Calculations on monoclinic Ni2W (C2/m) with PET-OMat-S (machine-learned potential) yield an isotropic shear modulus μ (Hill approximation) of 92.63 GPa, a Hill-averaged Young's modulus of 246.2 GPa, a polycrystalline Poisson's ratio ν (Hill average) of 0.329, an aggregate compressional wave velocity VP of 5.213 km/s, a transverse elastic wave velocity in the polycrystal of 2.633 km/s and a ΘD (elastic) of 378.9 K.

With SevenNet-l3i5 (machine-learned potential), we obtain for tetragonal Co6BSnPb (P4_2/mmc) an isotropic shear modulus μ (Hill approximation) of 46.40 GPa, a Hill-averaged Young's modulus of 126.8 GPa, a max. Γ phonon freq. (computed cell) of 612.7 1/cm, a total-energy difference E − E(ordered F-43m) of 1.110 meV per atom, a polycrystalline Poisson's ratio ν (Hill average) of 0.367 and an aggregate compressional wave velocity VP of 4.629 km/s.

With PBEsol+D3, we obtain for tetragonal Al2CS (I-42d) an isotropic shear modulus μ (Hill approximation) of 68.70 GPa, a Hill-averaged Young's modulus of 173.1 GPa, a c11 of 178.9 GPa, a c12 of 87.25 GPa and a c13 of 92.80 GPa.

Calculations on monoclinic Cs4HClBr2 (P2/m) with PET-OMAD-S (machine-learned potential) yield an isotropic shear modulus μ (Hill approximation) of 5.68 GPa, a Hill-averaged Young's modulus of 14.68 GPa, a polycrystalline Poisson's ratio ν (Hill average) of 0.291, an aggregate compressional wave velocity VP of 2.303 km/s, a transverse elastic wave velocity in the polycrystal of 1.249 km/s and a ΘD (elastic) of 119.9 K.